Calculations on the reaction Ta(NH)Br3* → Ta(HBr)NBr2* on N-terminated ε-TaN(10-11) with r²SCAN+rVV10//rev-vdW-DF2 (remark: this method puts whole depositions too far uphill) yield a reaction energy (each species adsorbed separately) of 1.75 eV.
With transition-state theory on rev-vdW-DF2//r²SCAN+rVV10, we obtain for the reaction Ru(C5H5)* + H2 → RuH* + CpH on methylated amorphous SiO2 (a model of SiOCH), with 2.8 Si-CH3 and 1.4 OH per nm², carrying the product of O-H* + RuCp2 → O-Ru(C5H5)* + CpH (1.45 nm² slab cell, gas phase at 10 Pa) (remark: not checked against measurements; a lower path may exist; a spin crossing wasn't calculated; its electronic state is in doubt; one patch of a glass that a learned potential made; the product can fall back, so it assumes a further step that takes 1 s; the slab may have a lower form; with estimated vibrations) a log10 of the net rate per site in s⁻¹, ignoring competing reactions (150 °C) of -11.0, a log10 of the net rate per site in s⁻¹, ignoring competing reactions (250 °C) of -11.0, a log10 of the net rate per site in s⁻¹, ignoring competing reactions (350 °C) of -11.1 and a log10 of the net rate per site in s⁻¹, ignoring competing reactions (450 °C) of -11.1.
With r²SCAN+rVV10, we obtain for oxygen-deficient m-Hf0.5Zr0.5O2, S.G. P21/c, 6.25% of the oxygen sublattice vacant without charge compensation (no applied stress, one SQS realization with cell contents Hf16Zr16O60) a mean Born effective charge of Hf of 5.33 e, a mean Born effective charge of Zr of 4.77 e and a mean Born effective charge of O of -2.69 e.
Calculations on oxygen vacancy (V_O) close to the interface between amorphous HfO2 and amorphous InGa3Zn2O8 (z = 0.7 Å into a-InGa3Zn2O8 (z = 0 at interface 2), bonding neighbors: 1 Ga, 1 Hf, 1 Zn) with DFT (r2SCAN) (remark: one site in one model; one charge is only metastable; not converged with the cell's size; a lower structure may be missing; the same calculation in HSE06 missed its lab check) yield a transition level above valence band of amorphous InGa3Zn2O8 (+2/+1) of 2.86 eV.